crystal & space group & case & theory & remark & result \\
\hline
GaAs & - & complex of C replacing As and H in an interstitial position, lowest-energy configuration for each charge state & HSE06 & - & relaxation volume in charge state 0 -11.5 Å³; biaxial strain coefficient of the formation energy, (001) plane, tensile strain positive, charge state q = 0 59 meV/%; lowest slope of formation energy vs. tensile strain among defect orientations, uniaxial stress along [110], charge 0 1 meV/%; rate of change of the formation energy with uniaxial-stress tensile strain along [110], q = 0, highest value over orientations 57 meV/% \\
ordered Hf$_{0.5}$Zr$_{0.5}$O$_{2}$ & Pc & complex of F replacing O and W replacing Hf, ordered alloy, ground-state structure in each charge state & DD-r2SCAN & not checked against measurements & trace of the relaxation volume tensor for q = -1, E$_{F}$ at the VBM 5.1 Å³; relaxation volume of the defect with charge -1, electron chemical potential at the CBM 3.0 Å³ \\
MgO & - & As in an interstitial position, in the lowest-energy configuration along its migration path & HSE06 & not checked against measurements & trace of the relaxation volume tensor for q = +3, E$_{F}$ at the VBM 33.5 Å³; relaxation volume of the defect with charge +3, electron chemical potential at the CBM 64.5 Å³ \\
wurtzite BeO & P63mc & interstitial F, in the lowest form on its migration path & PBEsol & a rival form or path lies close; not checked against measurements & trace of the relaxation volume tensor for q = -1, E$_{F}$ at the VBM 13.2 Å³; relaxation volume of the defect with charge -1, electron chemical potential at the CBM 5.5 Å³ \\
zinc-blende SiC & - & Ta replacing Si, lowest-energy configuration for each charge state & DD-r2SCAN & not checked against measurements & trace of the relaxation volume tensor for q = +1, E$_{F}$ at the VBM 7.4 Å³; relaxation volume of the defect with charge +1, electron chemical potential at the CBM 7.1 Å³; dE_f/dε_∥ ((001) biaxial strain, tension positive, charge state +1, E$_{F}$ = E$_{VBM}$) -145 meV/%; formation energy change per unit tensile strain under [110] uniaxial stress, q = +1, E$_{F}$ at the valence band maximum -77 meV/% \\
W & Im$\bar{3}$m & substitutional Se & r²SCAN & - & defect relaxation volume (216-site supercell) -0.1 Å³; nearest defect atom–W distance 2.76 Å; Bader net charge of the selenium atom forming the defect -0.74 e \\
Cu$_{2}$O & Pn$\bar{3}$m & Mg replacing Cu, lowest-energy configuration for each charge state & HSE06 & not checked against measurements & relaxation volume in charge state 0 -7.8 Å³ \\
wurtzite ZnO & P63mc & K on Zn's site, in its lowest form at each charge & DD-r2SCAN & not checked against measurements & relaxation volume in charge state 0 14.2 Å³; biaxial strain coefficient of the formation energy, (001) plane, tensile strain positive, charge state q = 0 -155 meV/%; lowest slope of formation energy vs. tensile strain among defect orientations, uniaxial stress along [100], charge 0 -48 meV/%; rate of change of the formation energy with uniaxial-stress tensile strain along [100], q = 0, highest value over orientations -32 meV/% \\
Au & - & O in an interstitial position, in the lowest-energy configuration along its migration path & r²SCAN & the same calculation in PBEsol missed its lab check & Ω$_{rel}$ 14.2 Å³ \\
NiAl & Pm-3m & Hf on Al's site & r²SCAN & - & defect relaxation volume (216-site supercell) 9.7 Å³; nearest defect atom–Ni distance 2.55 Å; Bader net charge of the hafnium atom forming the defect 1.49 e \\
Re$_{2}$Al & I4/mmm & Re vacancy & r²SCAN & - & defect relaxation volume (216-site supercell) -3.2 Å³; minimum distance between the vacant lattice site and Re 2.55 Å \\
rutile SnO2 & P42/mnm & vacancy of O, in its lowest form at each charge & r²SCAN & not checked against measurements & trace of the relaxation volume tensor for q = +2, E$_{F}$ at the VBM 1.2 Å³; relaxation volume of the defect with charge +2, electron chemical potential at the CBM 18.3 Å³; dE_f/dε_∥ ((001) biaxial strain, tension positive, charge state +2, E$_{F}$ = E$_{VBM}$) 36 meV/%; formation energy change per unit tensile strain under [100] uniaxial stress, q = +2, E$_{F}$ at the valence band maximum 7 meV/% \\
rock-salt TiN & Fm-3m & Rh on Ti's site & r²SCAN & not checked against measurements & Ω$_{rel}$ 1.8 Å³; slope of the defect formation energy versus biaxial strain in the (001) plane (tensile positive) -51 meV/%; ∂E$_{form}$/∂ε for [100] uniaxial loading with free lateral relaxation, tensile strain positive -21 meV/% \\
CuAl & C2/m & Si replacing Cu, 2a sublattice of Cu, cell setting with β = 125° & r²SCAN & - & defect relaxation volume (240-site supercell) 3.9 Å³; nearest defect atom–Cu distance 2.48 Å; Bader net charge of the silicon atom forming the defect -1.54 e \\
beta-Ga$_{2}$O$_{3}$ & C2/m & Se replacing O, lowest-energy configuration for each charge state & r²SCAN & not checked against measurements & trace of the relaxation volume tensor for q = +2, E$_{F}$ at the VBM 13.4 Å³; relaxation volume of the defect with charge +2, electron chemical potential at the CBM 27.8 Å³; dE_f/dε_∥ ((001) biaxial strain, tension positive, charge state +2, E$_{F}$ = E$_{VBM}$) -130 meV/%; formation energy change per unit tensile strain under [100] uniaxial stress, q = +2, E$_{F}$ at the valence band maximum 21 meV/% \\
monoclinic ZrO$_{2}$ & - & Tc replacing Zr, lowest-energy configuration for each charge state & HSE06 & not checked against measurements & trace of the relaxation volume tensor for q = +1, E$_{F}$ at the VBM -6.2 Å³; relaxation volume of the defect with charge +1, electron chemical potential at the CBM -6.8 Å³ \\
BN & F-43m & vacancy of B, in its lowest form at each charge & DD-r2SCAN & not checked against measurements & relaxation volume in charge state 0 1.3 Å³; biaxial strain coefficient of the formation energy, (001) plane, tensile strain positive, charge state q = 0 -52 meV/%; ∂E$_{form}$/∂ε for [110] uniaxial loading with free lateral relaxation, tensile strain positive, charge 0 -26 meV/% \\
Si & - & complex of substitutional In and interstitial Si, lowest-energy configuration for each charge state & HSE06 & - & trace of the relaxation volume tensor for q = +1, E$_{F}$ at the VBM 21.0 Å³; relaxation volume of the defect with charge +1, electron chemical potential at the CBM 18.1 Å³; dE_f/dε_∥ ((001) biaxial strain, tension positive, charge state +1, E$_{F}$ = E$_{VBM}$) -161 meV/%; strain sensitivity of the defect formation energy under [110] uniaxial tensile stress, signed minimum over orientations (q = +1, Fermi level at VBM) -111 meV/%; max. dE_f/dε over orientations (uniaxial stress ∥ [110], tensile ε > 0, q = +1, E$_{F}$ = E$_{VBM}$) -40 meV/% \\
diamond-cubic Ge & Fd-3m & interstitial Zn, in its lowest form at each charge & DD-r2SCAN & - & trace of the relaxation volume tensor for q = +1, E$_{F}$ at the VBM 17.4 Å³; relaxation volume of the defect with charge +1, electron chemical potential at the CBM 25.2 Å³; dE_f/dε_∥ ((001) biaxial strain, tension positive, charge state +1, E$_{F}$ = E$_{VBM}$) -104 meV/%; formation energy change per unit tensile strain under [110] uniaxial stress, q = +1, E$_{F}$ at the valence band maximum -51 meV/% \\
B20 CoSi & P2$_{1}$3 & Ni replacing Co & RPBE & not checked against measurements & Ω$_{rel}$ 0.7 Å³; slope of the defect formation energy versus biaxial strain in the (001) plane (tensile positive) -11 meV/%; ∂E$_{form}$/∂ε for [100] uniaxial loading with free lateral relaxation, tensile strain positive -4 meV/% \\
fluorite-type CoSi2 & Fm-3m & In on Si's site & PBEsol & not checked against measurements & Ω$_{rel}$ 10.2 Å³; slope of the defect formation energy versus biaxial strain in the (001) plane (tensile positive) -96 meV/%; ∂E$_{form}$/∂ε for [100] uniaxial loading with free lateral relaxation, tensile strain positive -30 meV/% \\
C & Fd-3m & Nb on C's site, in its lowest form at each charge & HSE06 & - & trace of the relaxation volume tensor for q = +1, E$_{F}$ at the VBM 14.3 Å³; relaxation volume of the defect with charge +1, electron chemical potential at the CBM 15.2 Å³; dE_f/dε_∥ ((001) biaxial strain, tension positive, charge state +1, E$_{F}$ = E$_{VBM}$) -740 meV/%; strain sensitivity of the defect formation energy under [110] uniaxial tensile stress, signed minimum over orientations (q = +1, Fermi level at VBM) -483 meV/%; max. dE_f/dε over orientations (uniaxial stress ∥ [110], tensile ε > 0, q = +1, E$_{F}$ = E$_{VBM}$) -250 meV/% \\
alpha-quartz SiO$_{2}$ & - & S in an interstitial position, in the lowest-energy configuration along its migration path & PBEsol & a rival form or path lies close; not checked against measurements & relaxation volume in charge state 0 38.5 Å³ \\
cubic ZrN & - & complex of As replacing N and a N vacancy, in the lowest-energy configuration along its migration path & RPBE & a rival form or path lies close; not checked against measurements & Ω$_{rel}$ 16.0 Å³ \\